DFT results

Within LAK, Ag5Pd3Al (space group Imm2, No. 44) (remark: doubtful: it includes the strain energy of another functional's geometry) is found to have an excess enthalpy over a mechanical mixture of I4/mmm Pd8Al and I4/mmm Ag8Al of -83.17 meV per atom.